compound, space group, experiment, functional, remark, result
Ti₇C₂N₅, C2/m, -, TPSS, -, D(E) averaged from about 0.4 eV below to about 0.4 eV above EF 0.376 states/eV per atom
beta-Ge₃N₄, -, -, GLLB-SC, doubtful, direction-averaged hole mass mh (harmonic mean) 7.864 m_0
O, P4₂/mnm, O2 (solid): refractive index 1.25 (4 K), SOGGA, -, onset energy of strong light absorption (abs. coeff. 10/μm) 6.515 eV; reflectance (589 nm) 2.511 %; real part of the complex refractive index at 589 nm 1.377; imaginary part of the refractive index at 589 nm 0.000; real part of the complex refractive index at 193 nm 1.955; imaginary part of the refractive index at 193 nm 0.074
PtAlW₂, Pmmm, -, r²SCAN, -, ΔEf -0.15 eV/atom